| Formula | Case | Method | Remark | Maximum absolute deviation of the lattice angles α, β, γ from 90° [deg] |
|---|---|---|---|---|
| perovskite CaTiO3 with 2 K on the Ca site and 2 Ta on the Ti site in 8 formula units | one quasi-random cell, stress-free, space group Cc, pseudocubic axes a ≤ b ≤ c | r2SCAN+rVV10 | not checked against measurements; the perovskite cell's tilts and polarity may come from its cation order | 0.1 |